DFT results

r2SCAN+rVV10 predicts that an MFM capacitor of tetragonal (P4mm) KNbO<sub>3</sub> (001) with its VN(001) top and bottom electrodes shorted (16 cation planes thick, ending in NbO2 below and KO above, rock-salt VN strained to fit the film, started as one domain, polarized away from the top interface, planes counted from the interface that the polarization points away from) (remark: not checked against measurements) has a DOS(E<sub>F</sub>) of cation plane 7 of 0.0034 per eV per cation, a DOS(E<sub>F</sub>) of cation plane 8 of 0.20 per eV per cation, a DOS(E<sub>F</sub>) of cation plane 9 of 0.0031 per eV per cation, a DOS(E<sub>F</sub>) of cation plane 10 of 0.23 per eV per cation, a DOS(E<sub>F</sub>) of cation plane 11 of 0.0039 per eV per cation and a DOS(E<sub>F</sub>) of cation plane 12 of 0.33 per eV per cation.
r2SCAN+rVV10 gives a shorted capacitor of tetragonal (P4mm) BaTiO3 (001) between Pt(001) electrodes (17 cation planes thick, ending in BaO, fcc Pt strained to fit the film, abrupt single-domain model, with Pb in place of all the outermost cations at its top interface, polarized away from the top interface, planes counted from the interface that the polarization points away from) (remark: not checked against measurements) a DOS(E<sub>F</sub>) of cation plane 7 of 1.2e-06 per eV per cation, a DOS(E<sub>F</sub>) of cation plane 8 of 1.1e-05 per eV per cation, a DOS(E<sub>F</sub>) of cation plane 9 of 8.4e-08 per eV per cation, a DOS(E<sub>F</sub>) of cation plane 10 of 3.2e-06 per eV per cation, a DOS(E<sub>F</sub>) of cation plane 11 of 4.7e-08 per eV per cation and a DOS(E<sub>F</sub>) of cation plane 12 of 2.9e-05 per eV per cation.
r2SCAN+rVV10 gives a shorted capacitor of wurtzite Al0.67Sc0.33N (0001) on W(110) and under Al(111) (8 cation planes thick, ordered alloy with zigzag chains of the rarer cation, bcc W and fcc Al strained to fit the film, abrupt single-domain model, polarized away from the top interface, planes counted from the interface that the polarization points away from) (remark: not checked against measurements; an electrode reconstructed) a DOS(E<sub>F</sub>) of cation plane 7 of 0.010 per eV per cation and a DOS(E<sub>F</sub>) of cation plane 8 of 0.046 per eV per cation.
r2SCAN+rVV10 gives a shorted capacitor of polar (Pca21) Hf0.5Zr0.5O2 (001) on Ti-ended TiN(111) and under Pd(111) (8 cation planes thick, ordered alloy, rock-salt TiN and fcc Pd strained to fit the film, abrupt single-domain model, polarization counted from cubic fluorite, polarized away from the top interface, planes counted from the interface that the polarization points away from) (remark: not checked against measurements; the top electrode is strained by up to 5.4%; the film became distorted at an interface) a DOS(E<sub>F</sub>) of cation plane 7 of 0.035 per eV per cation and a DOS(E<sub>F</sub>) of cation plane 8 of 0.30 per eV per cation.